With ωB97M-V/SMD//B3LYP-D4, we obtain for the third intermediate in the aqueous cleavage of the Si-N bond of Si(OSiH3)(NH2)2-NHSiH3 (a cluster model of silicon oxynitride) by HF with H3PO4 (3 further explicit waters, etchant at 1 mol/L, its parts already together, associative path; at this point: adduct) a Si-N Wiberg bond order (bond to the leaving group) of 0.68, an intrinsic atomic orbital charge on the central Si of 1.79 e, an intrinsic atomic orbital charge on the leaving N of -1.20 e and a Si-F Wiberg bond order (new bond) of 0.46. Calculations on those unreacted O-H bonds that were held in place (3 per cell) around the step O-SiHCl2* + H2O → O-SiHCl(OH)* + HCl (earlier: SiHCl3 binds at O-H and loses Cl as HCl) on a-SiO2 (4.1 OH/nm²) (1.5 nm² surface cell) with finite-field PBEsol (remark: not checked against measurements; one small patch, and a learned potential made the glass; the product may have lower forms; each bond is taken as a local mode) yield a summed infrared intensity of their stretches (after the step, field normal to the surface) of 107 km/mol. With optB88-vdW//rev-vdW-DF2, we obtain for boron-assisted abstraction MoOCl3* + B* → MoOCl2* + BCl* on Mo(110) precovered with 23.2 B per nm² (supercell area of 1.12 nm²) (remark: the same calculation in rev-vdW-DF2 missed its lab check on clean surfaces' barriers) an activation barrier from the separately adsorbed reactants of 0.81 eV. Calculations on an O atom (bonded to 1 In and 2 Ga; 3.83 Å from the defect) at an O vacancy holding one H (charge +1; as H on metal; the missing O was bonded to 3 Ga; nearest metals Ga at 1.8 Å, Ga at 2.0 Å, Ga at 2.1 Å, Ga at 3.1 Å and Ga at 3.6 Å) in amorphous In-Ga-O with In:Ga = 1:5 with DFT (r2SCAN) (remark: such values missed their lab check; a learned potential made the glass) yield a quadrupole coupling C_Q of ¹⁷O of 4.78 MHz and a field-gradient asymmetry η of 0.35. Calculations on the reactant complex of the gas-phase protolysis YCp3 + HCOOH → Y(HCOO)Cp2 + CpH (singlet spin state) with ωB97X-D3(BJ) yield an entropy at 298 K and 1 bar relative to the separated reactants of -157.1 J/(mol K) and a total Hirshfeld charge on the first reactant's atoms of -0.18 e. With HSE06-D3(BJ)//r²SCAN+rVV10, we obtain for the etch reaction CuCl(s) + PMe3(g) → CuCl(PMe3)(g) of bulk CuCl [F-43m] (remark: only r2SCAN+rVV10 has a lab check's verdict) an overall reaction energy per atom removed of 0.22 eV. Calculations on the second transition state in the aqueous cleavage of the Si-C bond of Si(OH)3-CF3 (a cluster model of a low-k film, as made or after a plasma) by water (3 further explicit waters, in pure water, associative path; at this point: Si-C breaks and 2 H transfers) with B3LYP-D4/C-PCM yield a Si-C distance (bond to the leaving group) of 2.929 Å and a magnitude of the imaginary frequency of 132 cm-1. With HSE06 at r²SCAN's lattice, we obtain for a substitutional aluminum impurity at the lanthanum site in A-type La2O3 (charge -1, Cs but nearly C3v symmetry, local vibrational mode: the 3rd highest of 4, mostly of atoms other than the defect's Al) (remark: its lab check passed, but had no case like this) a harmonic wavenumber of 666 cm-1. With ωB97M-V//ωB97X-D3(BJ), we obtain for the gas-phase ligand exchange MoO2Br2 + TiCl4 → MoO2BrCl + TiBrCl3 (remark: not checked against measurements; a lower saddle may exist) a transition-state enthalpy at 298 K (relative to the separated reactants, singlet path, step 2 of 2) of 26.5 kJ/mol. Calculations on an O atom (bonded to 1 In and 2 Zn; 3.82 Å from the defect) at interstitial H (charge +1; as a hydroxyl; nearest metals In at 2.5 Å, In at 2.5 Å, In at 2.8 Å, In at 3.0 Å and In at 3.3 Å) in a-In–Ga–Zn–O with cation ratio In:Ga:Zn = 4:1:1 with HSE06 on r²SCAN geometries (remark: such values missed their lab check; a learned potential made the glass) yield a quadrupole coupling C_Q of ¹⁷O of 5.75 MHz. Calculations on one Xe atom in amorphous H12Si108 (a-Si:H, 10 at.% H) with rev-vdW-DF2 on r²SCAN+rVV10 geometries (remark: not checked against measurements; a learned potential made the glass; in some cells what the saddle joins is unconfirmed, or the barrier is only a lower bound for its path, or another electronic state may be lower, or a lower path may be missing, or one of the path's saddles is unconfirmed, so the barrier may be too low) yield a barrier to permeation (highest point of the easiest path through the glass, relative to the free gas, median over 5 cells) of 5.71 eV and a barrier to diffusion (highest point of the easiest path through the glass, relative to the lowest site, median over 5 cells) of 5.55 eV. With r²SCAN+rVV10//rev-vdW-DF2, we obtain for the reaction Ru(Cp)* → Ru(cyclo[CCHCHCHCH])* + H* on Al/Ru-terminated RuAl(110) (remark: this method puts whole depositions too far uphill; an adsorbate's ring lies on the surface, and has nearly left its metal; the slab's lower magnetic state isn't used) a reaction energy (each species adsorbed separately) of -0.17 eV. Calculations on an O atom (bonded to 1 In and 2 Zn; 2.51 Å from the defect) at interstitial H (charge -1; as H on metal; nearest metals Ga at 1.7 Å, In at 1.9 Å, In at 2.3 Å, Zn at 3.2 Å and Ga at 3.5 Å) in amorphous In-Ga-Zn oxide (In:Ga:Zn = 3:1:2) with HSE06 on r²SCAN geometries (remark: such values missed their lab check; a learned potential made the glass; usually not the lowest form at this charge) yield a quadrupole coupling C_Q of ¹⁷O of 4.52 MHz. Calculations on the gas-phase dissociative ionization e⁻ + Ti(NMe2)2(OH)2 → Ti(NMe2)(OH)2 + NMe2⁺ (rearranged) + 2 e⁻ with PBE0-D3(BJ)//ωB97X-D3(BJ) (remark: not checked against measurements) yield a thermochemical threshold energy at 0 K of 8.85 eV. With HSE06 + transition-state theory with a kT/h prefactor, we obtain for an N vacancy near the interface of Al2O3 on GaN(0001) (6.1 Å into the GaN from interface 2, the N face, (000-1), of GaN against Al2O3, total charge +2, reaction: H in the N vacancy → the vacancy + H on a nearby anion) (remark: one path at one site in one model; not checked against measurements) a log10 of the zero-point-corrected forward rate per second (at 125 °C) of -17.1 and a log10 of the zero-point-corrected forward rate per second (at 400 °C) of -4.6. With hybrid DFT (HSE06), we obtain for interstitial O in amorphous InGaZnO4 (cooled at 270 K/ps) (at a site where it rests at charge 0 as a peroxide ion, with O bonded to In at 2.15 Å, In at 2.21 Å, Zn at 2.36 Å, and O bonded to Zn at 1.99 Å, Zn at 2.12 Å) (remark: a learned potential made the glass; not checked against measurements, and a related check on crystals missed; a single hole may be bound too weakly; one site in one model; a lower form of another sort isn't counted) a transition level below conduction band (0/-1) of 0.37 eV, a transition level below conduction band (-1/-2) of 1.42 eV, a transition level above valence band (0/-1) of 2.15 eV and a transition level above valence band (-1/-2) of 1.11 eV. With LAK on r²SCAN geometries, we obtain for cubic ZnS (F-43m) with Ga on 3.12% of the Zn sites (8.0×10²⁰ cm⁻³) (periodic array of neutral dopants, at the undoped r2SCAN lattice, no spin-orbit coupling) (remark: not checked against measurements; the conduction band edge is ill-defined) a shift on doping of the lowest level into which the conduction band edge splits (majority spin) of -0.719 eV, a spectral weight of the lowest level into which the conduction band edge splits (majority spin) of 31 %, a shift on doping of the second-lowest level into which the conduction band edge splits (majority spin) of 0.192 eV and a spectral weight of the second-lowest level into which the conduction band edge splits (majority spin) of 67 %. Calculations on a substitutional molybdenum impurity at the aluminum site in zinc-blende AlP [F-43m, cubic] (q = +1, spin state 2S = 2) with r²SCAN + T-matrix (remark: not checked against measurements; the defect's scattering is probably a little low; a charged defect's resonance can depend on the cell's size; leaves out scattering by the defect's spin or reorientation) yield a lowest resonant phonon-scattering frequency (sharp or broad, from the scattering phase shifts) of 3.0 THz. With DFT (r2SCAN), we obtain for one excess Mo atom in TaB2 [P6/mmm, hexagonal] (occupying a B site after displacing its B atom) a magnetic moment of Mo of 0 μB, a relaxation volume of 27.9 Å³ and a shortest Mo-B distance of 2.01 Å. Calculations on an O vacancy with 2 La in place of 2 Hf beside it near the interface of amorphous HfO2 on amorphous SiO2 (1.2 Å into the amorphous HfO2 from interface 1) with DFT (r2SCAN) (remark: one site in one model; one charge is only metastable; the glass itself may hold the carrier; the same calculation in HSE06 missed its lab check) yield a transition level above valence band of amorphous HfO2 (-1/-2) of 4.74 eV. With r²SCAN with a full core hole, we obtain for the mean spectrum of 8 random O atoms in amorphous form of Ga2O3 (quenched structure 8, no defects, broadening of 1 eV, energy axis shifted so the ZnO peak matches experiment) (remark: such values missed their lab check; a learned potential made the glass) an onset of the O K-edge absorption (where the cross-section reaches 0.25 Mb) of 532.79 eV, a centroid of the O K-edge absorption (over 528 to 548 eV) of 538.97 eV, a peak energy of the O K-edge absorption (1st of 2 peaks) of 534.9 eV and a peak energy of the O K-edge absorption (2nd of 2 peaks) of 540.0 eV. Calculations on scandium adatom on a free-standing trigonal-prismatic (2H) MoSe2 monolayer with hybrid DFT (HSE06) (remark: the same atoms are lower as another defect; such sites, shapes and spins missed their lab check) yield a net spin moment (charge +2) of 1 μB, a distance from the Sc atom to its nearest neighbour, Se (charge +2) of 2.61 Å, a height of the Sc atom above the sheet's outer atomic plane (charge +2) of 1.74 Å, a Bader charge of the Sc atom (charge +2) of 1.48 e, a net spin moment (charge +1) of 2 μB and a distance from the Sc atom to its nearest neighbour, Se (charge +1) of 2.62 Å. Calculations on an In atom (bonded to 4 O; 3.85 Å from the defect) at interstitial H (charge +1; as a hydroxyl; nearest metals In at 2.6 Å, In at 2.8 Å, In at 2.9 Å, In at 2.9 Å and In at 3.1 Å) in amorphous In-Zn oxide (In:Zn = 5:1) with LAK on r²SCAN geometries (remark: such values missed their lab check, which had only other elements; a learned potential made the glass) yield a quadrupole coupling C_Q of ¹¹⁵In of 268 MHz. Calculations on an O atom (bonded to 3 In; 3.97 Å from the defect) at interstitial H (charge -1; as H on metal; nearest metals Zn at 1.6 Å, In at 2.3 Å, In at 2.6 Å, Zn at 3.7 Å and Ga at 3.7 Å) in a-In–Ga–Zn–O with cation ratio In:Ga:Zn = 3:1:1 with DFT (r2SCAN) (remark: such values missed their lab check; a learned potential made the glass; usually not the lowest form at this charge; includes a lasting rearrangement of the glass) yield a quadrupole coupling C_Q of ¹⁷O of 3.29 MHz and a field-gradient asymmetry η of 0.40.